crystal & space group & functional & result \\
\hline
TiNbI6 & No. 12 & r2SCAN+U+rVV10 & ⟨V$_{Bader}$⟩(Ti) 11.4 Å3; ⟨V$_{Bader}$⟩(Nb) 15.9 Å3; ⟨V$_{Bader}$⟩(I) 44.6 Å3 \\
Hf$_{5}$Zr$_{3}$ & Pmm2, orthorhombic & DFT-r2SCAN & ⟨V$_{Bader}$⟩(Hf) 23.4 Å3; ⟨V$_{Bader}$⟩(Zr) 21.8 Å3 \\
Sr3BiP & Pm-3m & r2SCAN+rVV10 & ⟨V$_{Bader}$⟩(Sr) 23.4 Å3; ⟨V$_{Bader}$⟩(Bi) 78.9 Å3; ⟨V$_{Bader}$⟩(P) 39.2 Å3 \\
C$_{6}$PF$_{15}$ & R$\bar{3}$, rhombohedral & r2SCAN+rVV10 & ⟨V$_{Bader}$⟩(C) 4.1 Å3; ⟨V$_{Bader}$⟩(P) 18.5 Å3; ⟨V$_{Bader}$⟩(F) 14.5 Å3 \\
CaAu$_{4}$ZnIn$_{2}$ & R$\bar{3}$m, rhombohedral & DFT-r2SCAN & ⟨V$_{Bader}$⟩(Ca) 14.0 Å3; ⟨V$_{Bader}$⟩(Au) 24.9 Å3; ⟨V$_{Bader}$⟩(Zn) 12.0 Å3; ⟨V$_{Bader}$⟩(In) 19.1 Å3 \\
Sr$_{7}$Mn$_{4}$O$_{12}$ & P2$_{1}$/c, monoclinic & r2SCAN+U & ⟨V$_{Bader}$⟩(Sr) 16.5 Å3; ⟨V$_{Bader}$⟩(Mn) 11.7 Å3; ⟨V$_{Bader}$⟩(O) 14.5 Å3 \\
Y$_{2}$IrAl$_{8}$ & P4/mmm, tetragonal & DFT-r2SCAN & ⟨V$_{Bader}$⟩(Y) 15.5 Å3; ⟨V$_{Bader}$⟩(Ir) 41.4 Å3; ⟨V$_{Bader}$⟩(Al) 16.3 Å3 \\
ZnMoF$_{6}$ & P$\bar{3}$1c, trigonal & r2SCAN+U & ⟨V$_{Bader}$⟩(Zn) 8.5 Å3; ⟨V$_{Bader}$⟩(Mo) 10.4 Å3; ⟨V$_{Bader}$⟩(F) 13.9 Å3 \\
CrS$_{6}$F$_{2}$ & C2/m, monoclinic & r2SCAN+rVV10 & ⟨V$_{Bader}$⟩(Cr) 11.8 Å3; ⟨V$_{Bader}$⟩(S) 21.0 Å3; ⟨V$_{Bader}$⟩(F) 14.5 Å3 \\
Na$_{5}$SrTaP$_{4}$ & Cc, monoclinic & DFT-r2SCAN & ⟨V$_{Bader}$⟩(Na) 10.8 Å3; ⟨V$_{Bader}$⟩(Sr) 20.0 Å3; ⟨V$_{Bader}$⟩(Ta) 16.3 Å3; ⟨V$_{Bader}$⟩(P) 45.4 Å3 \\
ZrMn$_{2}$CP & Cmcm, orthorhombic & DFT-r2SCAN & ⟨V$_{Bader}$⟩(Zr) 12.7 Å3; ⟨V$_{Bader}$⟩(Mn) 10.4 Å3; ⟨V$_{Bader}$⟩(C) 12.6 Å3; ⟨V$_{Bader}$⟩(P) 17.0 Å3 \\
Cs3AgF6 & I4/mmm & DFT-r2SCAN & ⟨V$_{Bader}$⟩(Cs) 36.2 Å3; ⟨V$_{Bader}$⟩(Ag) 14.0 Å3; ⟨V$_{Bader}$⟩(F) 16.3 Å3 \\
CuP$_{4}$S$_{3}$Br & Cmce, orthorhombic & r2SCAN+rVV10 & ⟨V$_{Bader}$⟩(Cu) 14.2 Å3; ⟨V$_{Bader}$⟩(P) 19.3 Å3; ⟨V$_{Bader}$⟩(S) 28.0 Å3; ⟨V$_{Bader}$⟩(Br) 33.5 Å3 \\
BaMgZnSi$_{2}$ & I$\bar{4}$m2, tetragonal & DFT-r2SCAN & ⟨V$_{Bader}$⟩(Ba) 25.9 Å3; ⟨V$_{Bader}$⟩(Mg) 6.8 Å3; ⟨V$_{Bader}$⟩(Zn) 18.6 Å3; ⟨V$_{Bader}$⟩(Si) 29.5 Å3 \\
TiFe$_{2}$P$_{2}$ & P$\bar{3}$m1, trigonal & DFT-r2SCAN & ⟨V$_{Bader}$⟩(Ti) 9.8 Å3; ⟨V$_{Bader}$⟩(Fe) 11.3 Å3; ⟨V$_{Bader}$⟩(P) 17.8 Å3 \\
HoHSe & P-6m2 & DFT-r2SCAN & ⟨V$_{Bader}$⟩(Ho) 14.6 Å3; ⟨V$_{Bader}$⟩(H) 7.3 Å3; ⟨V$_{Bader}$⟩(Se) 26.8 Å3 \\
CaMgSb$_{2}$ & Pnma, orthorhombic & r2SCAN+rVV10 & ⟨V$_{Bader}$⟩(Ca) 15.5 Å3; ⟨V$_{Bader}$⟩(Mg) 7.1 Å3; ⟨V$_{Bader}$⟩(Sb) 43.8 Å3 \\
Mg$_{4}$InSn$_{5}$ & P4/mmm, tetragonal & DFT-r2SCAN & ⟨V$_{Bader}$⟩(Mg) 8.0 Å3; ⟨V$_{Bader}$⟩(In) 26.3 Å3; ⟨V$_{Bader}$⟩(Sn) 37.0 Å3 \\
Ti2CrCoRh2Al2 & P-4m2 & DFT-r2SCAN & ⟨V$_{Bader}$⟩(Ti) 9.4 Å3; ⟨V$_{Bader}$⟩(Cr) 13.9 Å3; ⟨V$_{Bader}$⟩(Co) 15.2 Å3; ⟨V$_{Bader}$⟩(Rh) 23.5 Å3; ⟨V$_{Bader}$⟩(Al) 7.4 Å3 \\
NaYbP$_{2}$O$_{7}$ & P2$_{1}$/c, monoclinic & DFT-r2SCAN & ⟨V$_{Bader}$⟩(Na) 8.9 Å3; ⟨V$_{Bader}$⟩(Yb) 12.5 Å3; ⟨V$_{Bader}$⟩(P) 2.8 Å3; ⟨V$_{Bader}$⟩(O) 16.7 Å3 \\
Mg$_{6}$Ag$_{5}$Ge & P2/m, monoclinic & DFT-r2SCAN & ⟨V$_{Bader}$⟩(Mg) 6.3 Å3; ⟨V$_{Bader}$⟩(Ag) 29.6 Å3; ⟨V$_{Bader}$⟩(Ge) 32.4 Å3 \\
Ba2MgFe2B2P4O18 & P1 & r2SCAN+U & ⟨V$_{Bader}$⟩(Ba) 23.7 Å3; ⟨V$_{Bader}$⟩(Mg) 4.8 Å3; ⟨V$_{Bader}$⟩(Fe) 11.3 Å3; ⟨V$_{Bader}$⟩(B) 1.2 Å3; ⟨V$_{Bader}$⟩(P) 2.8 Å3; ⟨V$_{Bader}$⟩(O) 14.6 Å3 \\
Cs$_{2}$TlZn$_{2}$F$_{7}$ & I4/mmm, tetragonal & DFT-r2SCAN & ⟨V$_{Bader}$⟩(Cs) 32.5 Å3; ⟨V$_{Bader}$⟩(Tl) 24.4 Å3; ⟨V$_{Bader}$⟩(Zn) 8.7 Å3; ⟨V$_{Bader}$⟩(F) 13.5 Å3 \\
NiPd$_{2}$I$_{6}$ & C2/m, monoclinic & r2SCAN+U+rVV10 & ⟨V$_{Bader}$⟩(Ni) 12.6 Å3; ⟨V$_{Bader}$⟩(Pd) 20.8 Å3; ⟨V$_{Bader}$⟩(I) 39.7 Å3 \\
LaScCu2Si2 & P-3m1 & DFT-r2SCAN & ⟨V$_{Bader}$⟩(La) 22.9 Å3; ⟨V$_{Bader}$⟩(Sc) 10.5 Å3; ⟨V$_{Bader}$⟩(Cu) 16.3 Å3; ⟨V$_{Bader}$⟩(Si) 22.1 Å3 \\
LuCo$_{3}$P$_{2}$ & Pmmn, orthorhombic & DFT-r2SCAN & ⟨V$_{Bader}$⟩(Lu) 12.7 Å3; ⟨V$_{Bader}$⟩(Co) 11.0 Å3; ⟨V$_{Bader}$⟩(P) 14.7 Å3 \\
RbCoFe$_{2}$Br$_{8}$ & P1, triclinic & r2SCAN+U+rVV10 & ⟨V$_{Bader}$⟩(Rb) 29.7 Å3; ⟨V$_{Bader}$⟩(Co) 11.7 Å3; ⟨V$_{Bader}$⟩(Fe) 13.6 Å3; ⟨V$_{Bader}$⟩(Br) 36.5 Å3 \\
C$_{9}$H$_{16}$O$_{5}$ & P2$_{1}$, monoclinic & r2SCAN+rVV10 & ⟨V$_{Bader}$⟩(C) 7.0 Å3; ⟨V$_{Bader}$⟩(H) 5.7 Å3; ⟨V$_{Bader}$⟩(O) 14.3 Å3 \\
Na$_{2}$PbUO$_{6}$ & R3, rhombohedral & DFT-r2SCAN & ⟨V$_{Bader}$⟩(Na) 8.6 Å3; ⟨V$_{Bader}$⟩(Pb) 13.9 Å3; ⟨V$_{Bader}$⟩(U) 14.2 Å3; ⟨V$_{Bader}$⟩(O) 15.4 Å3 \\
La$_{8}$Mg$_{2}$Ag & C2/m, monoclinic & DFT-r2SCAN & ⟨V$_{Bader}$⟩(La) 33.9 Å3; ⟨V$_{Bader}$⟩(Mg) 30.4 Å3; ⟨V$_{Bader}$⟩(Ag) 37.5 Å3 \\
KGaCr2O8 & C2/m & DFT-r2SCAN & ⟨V$_{Bader}$⟩(K) 19.9 Å3; ⟨V$_{Bader}$⟩(Ga) 6.8 Å3; ⟨V$_{Bader}$⟩(Cr) 7.2 Å3; ⟨V$_{Bader}$⟩(O) 16.3 Å3 \\
ThAu2 & P6/mmm & DFT-r2SCAN & ⟨V$_{Bader}$⟩(Th) 21.8 Å3; ⟨V$_{Bader}$⟩(Au) 23.2 Å3 \\